According to r2SCAN+rVV10, the reaction Hf-O + H2O → Hf-OH + H-O of one molecule with one Hf-O bond in amorphous HfO2 (at one 2.48 Å bond picked as typical, with the attacked Hf bonded to 7 O, and the leaving O to 3 Hf at angles of 96° and 138° to the bond, in the product) (remark: a learned potential made the glass; other bonds change too; the search may have missed a lower form) has a Hf–O distance (attacked atom to leaving atom) of 3.12 Å, an interatomic distance from the attacked Hf center to the O of the reacting molecule of 2.25 Å, a r(O_mol···H_transferred) of 3.07 Å and a d(O_leaving–H_transferred) of 0.99 Å.

According to r2SCAN+rVV10, the reaction Hf-O + H2 → Hf-H + H-O of one molecule with one Hf-O bond in amorphous phase of HfSiO4 (product structure, from one representative bond of length 2.06 Å between the attacked Hf (bound to 6 O) and the departing O (bound to 3 Hf, at 111° and 115° to the bond)) (remark: a learned potential made the glass; other bonds change too; the attacked bond doesn't fully break) has a Hf–O distance (attacked atom to leaving atom) of 2.23 Å, a separation between the Hf under attack and the incoming molecule's attacking H of 2.07 Å, a distance between the attacking H of the molecule and the transferred H of 2.30 Å and a d(O_leaving–H_transferred) of 0.99 Å.